Computed values

## Cu2GaS2Br (I-4m2), gap: HSE06, wavelength: 589, thickness: 500
PBE with spin-orbit coupling, by independent particles and with the shift to HSE06's gap, at long wavelengths results
static refractive index (independent-particle approximation with spin-orbit coupling): 2.57
static-limit birefringence Δn(0) at the independent-particle level (SOC included): 0.067

## NaSbTeSe (P212121), gap: HSE06, wavelength: 589, thickness: 500
r²SCAN with spin-orbit coupling, by independent particles and with the shift to HSE06's gap, at long wavelengths results
static refractive index (independent-particle approximation with spin-orbit coupling): 4.35
static-limit birefringence Δn(0) at the independent-particle level (SOC included): 2.885